[rev-vdW-DF2] PtTe (R-3m, No. 166), sheet, number of layers: 1: near-Fermi-level density of states (DOS, window half-width ≈ 0.2 eV) = 0.581 states/eV per atom
[DFT-PBEsol] chalcopyrite CuGaSe2, (1 1 0) slab, 7.9 Å thick film: mean nearest-neighbour distance = 2.361 Å, distance between the top and bottom atomic planes of the slab = 6.670 Å, min. internuclear distance = 2.309 Å
[PBE+D3(BJ)] WMoO4 (Cm), sheet, 3 layers: mean nearest-neighbour distance = 2.030 Å, vertical height h between the lowest and highest atoms = 12.48 Å, average interlayer spacing = 5.011 Å
[HSE06@PBE] rutile GeO2 (P42/mnm), (100) surface, 11.0 Å film: theoretical VBM–CBM gap = 4.0 eV; vs observed: bulk GeO2 (rutile, P42/mnm): band gap = 4.68 eV
[HSE06@PBE] Cd2ZnS2Se (Imm2, No. 44): theoretical lowest direct band-gap energy E_dir = 2.081 eV
[DFT-PBEsol] HfSn3Te4S4, sheet (remark: doubtful): E_mix (reference: HfSn3S8 and HfSn3Te8 sheets of the same type) = 5.130 meV per atom
[DFT-PBEsol] YSc3InN5 (Imm2, No. 44), (0 1 0) slab, 9.2 Å thick film: mean nearest-neighbour distance = 2.227 Å, distance between the top and bottom atomic planes of the slab = 7.118 Å, min. internuclear distance = 2.162 Å
[LDA+SOC] Na3BSeS2 (C2/c, No. 15): hole effective mass (harmonic mean over directions) = 1.644 m₀